DFT results

HLE16 run on Mg3 S7 Se1 Zn5 (#156), substitutional aluminum impurity at the zinc site (site 5 of 5), 1 out of 15 finished: calculated widest gap near the Fermi level = 2.800 eV, calculated gap between filled and empty levels = 0.000 eV
r²SCAN+SOC run on intermetallic Ta4In (#12), (100)-oriented surface, film thickness 13.5 Å finished: work function = 4.3 eV
HSE06@PBE run on ordered GaSe0.5S0.5 (#160), ultrathin sheet, layer count 1 (remark: doubtful) finished: ionization energy = 6.6 eV
PBEsol+DMFT run on Cd2 Mn1 O6 Sb1 (#12) (remark: not the ground state) finished: largest lasting moment of a d shell in the paramagnet = 3.904 μB, largest instantaneous moment of a d shell = 3.981 μB
DFT (LDA) run on intermetallic BaMg6Ag2 (#123) (remark: doubtful: it includes the strain energy of another functional's geometry) finished: formation energy = -0.1 eV/atom
DFT-r2SCAN run on intermetallic TiNb2Ru3 (#164), (10-10)-oriented surface, film thickness 15.2 Å (remark: doubtful: the cells may differ in a second way, such as a distortion that only some of them made, so their differences needn't come from the stated change) finished: work function = 3.8 eV
rSCAN run on delafossite copper indium oxide, substitutional zinc impurity at the indium site, 1 out of 7 finished: net spin moment of the cell = 1 μB, largest spin moment on one atom = 0.143 μB
DFT-PBEsol run on CuAu-type copper indium sulfide, substitutional selenium impurity at the indium site, 1 out of 8 finished: net spin moment of the cell = 0.968 μB, largest spin moment on one atom = 0.166 μB